{"formula": "(2×1)-reconstructed Si(100) surface with one H per dimer atom, of which 3.4 per nm² are then replaced with Cl", "case": "recoil ejection of SiCl from the surface, 1.18 nm² cell, 0 K, initial velocity along the outward normal given to the whole SiCl unit, which is anchored by 3 Si-Si bonds and whose Si sits 1.96 Å below the top atom", "xc": "r²SCAN+rVV10 on r²SCAN geometries", "remark": "the same calculation in r2SCAN missed its lab check on differences between elements' cohesive energies", "energy required to fully detach neutral SiCl without re-optimisation of either fragment [eV]": 6.53}
{"formula": "clean Cu(111) + 1.5 Cl/nm²", "case": "recoil ejection of Cl from the surface, PKA: outermost Cl with 3 Cl–Cu bonds to the surface, direction: outward normal, cell: 0.66 nm², temperature: 0 K", "xc": "PBEsol on r²SCAN geometries", "remark": "the same calculation in r2SCAN missed its lab check on differences between elements' cohesive energies", "neutral Cl removal energy at frozen geometry [eV]": 3.70}
{"formula": "α-quartz SiO2(0001) with 9.7 geminal silanols per nm², then modified (OH replaced by F: 6.3 per nm²)", "case": "recoil ejection of SiF2 from the surface, COM kick to SiF2 along the outward normal, 2 Si-O bonds to slab, group's Si at depth 1.28 Å from topmost atom, A_cell = 1.44 nm², T = 0 K", "xc": "r²SCAN+rVV10 on r²SCAN geometries", "remark": "not checked against measurements", "energy required to fully detach neutral SiF2 without re-optimisation of either fragment [eV]": 10.75}
{"formula": "bare Si0.5Ge0.5(100), with buckled dimers (p(2×2))", "case": "recoil ejection of Ge from the surface, kick 25° from the outward normal at a random open azimuth to the Ge atom, which has 2 Ge-Ge and 1 Ge-Si bonds to the surface and is outermost, 1.22 nm² cell at 0 K", "xc": "PBEsol on r²SCAN geometries", "remark": "not checked against measurements", "neutral Ge removal energy at frozen geometry [eV]": 5.57}